DFT results

According to r2SCAN, a-InGaZnO4 (cooled at 270 K/ps) with interstitial H (simulation cell of 168 atoms, sample ID 5, Fermi level at the conduction band bottom, energies vs. ½H2) (remark: a learned potential made the glass; the activation energy is too high, to judge by measurements) has a formation plus migration energy for long-range diffusion, from the lowest-energy site, charge state +1 of -0.15 eV.